Simulation summary

| crystal | symmetry | case | functional | remark | result |
|---|---|---|---|---|---|
| Mn₂As₂O₇ (110) surface | C2/m, monoclinic | 5.2 Å film | PBEsol+SOC | not the ground state | net magnetic moment μ 0.9 μB per atom |
| Na₂PtSe₂ | Cmc2₁, orthorhombic | - | r2SCAN meta-GGA | - | cell volume per atom 23 Å3/atom |
| HfAu₂Al (101̄0) surface | P6₃/mmc, hexagonal | 7.6 Å film | DFT (PBEsol) | - | E_vac − EF 4.4 eV |
| α-Ge | - | Mo_Ge center, 1 in 54 | evGW0@r2SCAN | doubtful: the step to a band edge, which was taken from another method's bands, may not hold here | theoretical widest gap in the density of states around EF 0.558 eV; theoretical E_LUMO − E_HOMO 0.558 eV |